We ran MACE-MPA-0 (machine-learned potential) on MoW₃Cr₂Pd₂N₂ (Fmmm) and found that its volume per atom is 13 A^3/atom.

We ran SevenNet-l3i5 (machine-learned potential) on Rh4Co (C2/m) and found that its volume per atom is 14 A^3/atom.

We ran r2SCAN on double perovskite La₂CoPtO₆ and found that its volume per atom is 13 A^3/atom.

We ran PET-MAD-S 1.6 (machine-learned potential) on MoAlGe (Fmm2) and found that its volume per atom is 15 A^3/atom.

When Co₂AsPS₂ (Pm) is calculated with PBEsol, the volume per atom is 14 A^3/atom.

When AlTaSe₃S (C2/m) is calculated with r2SCAN+D3(BJ), the volume per atom is 22 A^3/atom.

When Fr₄OCl₂ (I4/mmm) is calculated with PBEsol, the volume per atom is 42 A^3/atom.

We ran r2SCAN on Al₃GaSe₂S₂Te₂ (P1) (remark: doubtful: two programs disagree under PBEsol) and found that its volume per atom is 27 A^3/atom.